Computed values

## strontium calcium magnesium chloride (SrCaMgCl<sub>6</sub>) [P-31c]
HSE06 results
computed band gap: 6.9 eV

## K<sub>3</sub>Ag intermetallic [Fm-3m]
r2SCAN results
plasma energy ħω_p: 2.93 eV
square root of the mean-square Fermi velocity: 5.95 ×10⁵ m/s
interconnect figure of merit ρλ: 34.3 ×10⁻¹⁶ Ω m²

## HfZn<sub>2</sub>Al<sub>5</sub> intermetallic [C2/m]
r2SCAN results
Hf 5d projected DOS at the Fermi level (states/eV per Hf atom): 0.57
Zn 3d projected DOS at the Fermi level (states/eV per Zn atom): 0.013
Al 3p projected DOS at the Fermi level (states/eV per Al atom): 0.21

## SeI<sub>2</sub>Cl<sub>6</sub> [C2/c]
r²SCAN+rVV10 results
nearest-neighbour Se–Cl distance: 2.17 Å
nearest-neighbour I–Cl distance: 2.51 Å

## yttrium iridium boride (YIr<sub>3</sub>B<sub>4</sub>) [P6<sub>3</sub>/m]
r2SCAN results
Y 4d projected DOS at the Fermi level (states/eV per Y atom): 0.12
Ir 5d projected DOS at the Fermi level (states/eV per Ir atom): 0.16
B 2p projected DOS at the Fermi level (states/eV per B atom): 0.051

## type-I clathrate Ba<sub>4</sub>Ga<sub>3</sub>Si<sub>20</sub>
r2SCAN results
nearest-neighbour Si–Si distance: 2.33 Å
nearest-neighbour Ga–Si distance: 2.47 Å
nearest-neighbour Ba–Si distance: 3.35 Å

## ScHf3N [Pmn21]
r2SCAN results
mean atomic volume: 19 Å3/atom

## MgCoAs<sub>2</sub>O<sub>7</sub> [P2<sub>1</sub>/c]
r²SCAN+U results
principal EFG component V<sub>zz</sub> at the Mg site: -0.85 ×10²¹ V/m²
EFG asymmetry (Mg): 0.60
absolute value of the nuclear quadrupole coupling constant of magnesium: 4.08 MHz
highest nuclear quadrupole resonance frequency of magnesium: 1.15 MHz
principal EFG component V<sub>zz</sub> at the Co site: -8.43 ×10²¹ V/m²
EFG asymmetry (Co): 0.68